Calculated properties

crystal	case	functional	remark	coverage-induced change in adsorption energy from the clean surface (positive if weaker) [eV]
SiH3SiHSiH3 adsorbed on Ru/Si-terminated CsCl-type RuSi(110) precovered with 2.1 tmm per nm²	0.97 nm² cell, tmm: trimethylenemethane	rev-vdW-DF2	this method missed its lab check on clean surfaces; the surface itself rearranges; a bond is so stretched that an adsorbate may be little more than its pieces; the layer rearranges into a higher form than its reference, and a lower one may exist; an adsorbed state may be short-lived	0.48